Calculated properties

Q: What does HISS give for AlGeTe3 in P-31m?
A: The calculated E_g^dir is 2.030 eV and the hole effective mass (harmonic mean over directions) is 0.324 m_0.